DFT results

compound; space group; theory; volume [Å^3/atom]
Ba2SrNb3O9; P-3m1; SevenNet-l3i5 (machine-learned potential); 14.1
IrPt; R-3m; r2SCAN+rVV10; 14.7